At the r2SCAN+D3(BJ) level, monoclinic ZrSn2S4Se2 [No. 8] ((010) in-plane biaxial strain of +1.5%) shows a mean atomic volume of 25 Å³ per atom.
According to r2SCAN meta-GGA, MgCdO2 [Pmmn] has a bulk modulus B of 156 GPa.
According to HSE06 hybrid DFT, ZrCuGa5 [P4/mmm] (remark: doubtful: it includes the strain energy of another functional's geometry) has an E_form of -0.3 eV per atom.
According to GGA-PBEsol, orthorhombic TaNbGe [No. 69] (at the lattice parameters of TaNbSi) has a calculated bandgap energy of 0.0 eV.
At the r2SCAN+rVV10 level, SrPbCl2I2 [P-1] shows a lowest zone-center optical phonon frequency (negative if imaginary) of 29.65 cm-1.
According to GW (G0W0 from r2SCAN), BaAg2GeSSe3 [P1] (+2% uniaxial strain along [100]) has a calculated bandgap energy of 1.3 eV.
At the HSE06 hybrid DFT level, In2Te5 [I4/m] (-4.5% biaxial strain in the (001) plane) shows a calculated bandgap energy of 1.2 eV.
At the HSE06 hybrid DFT level, Au3Ag [Pmm2] (at 4.5 GPa) shows a lowest zone-center optical phonon frequency (negative if imaginary) of 50.54 cm-1.